Calculated properties

Si(110) surface with its remaining dangling bonds terminated by H, reaction Si2H6(g) → Si2H5* + H* (dissociative adsorption) at two bonded surface atoms (bare Ge and bare Ge), A = 1.25 nm² per surface cell by r2SCAN+rVV10 -> TS distance between the Si and Ge atoms that become bonded 2.85 Å, TS distance between the H and Ge atoms that become bonded 1.64 Å, TS bond length of the Si–H bond that is cleaved 1.81 Å, lower bound on the TS imaginary frequency 210 cm⁻¹